DFT (PBEsol) run on Al6Cu2PtRu3 in I4mm (remark: doubtful: the cell and its end members may not have kept one structure) finished: Ru2CuAl3–Pt2CuAl3 mixing energy (P4/mmm endmembers as reference) = -23.39 meV/atom
hybrid DFT (HSE06) run on Al3CuPtRu in I4/mmm (remark: doubtful: the cell and its end members may not have kept one structure) finished: Ru2CuAl3–Pt2CuAl3 mixing energy (P4/mmm endmembers as reference) = -36.94 meV/atom